DFT results

When Ni2NbSn (Fm-3m) (r2SCAN structure) is calculated with r²SCAN + spin-orbit coupling + Boltzmann transport with a constant mean free path (remark: the same calculation in r2SCAN missed its lab check; the lattice has imaginary phonons at 295 K in one or more functionals), the ordinary low-field Hall coefficient RH at 295 K (negative for electrons) is -3.18 ×10⁻¹⁰ m³/C.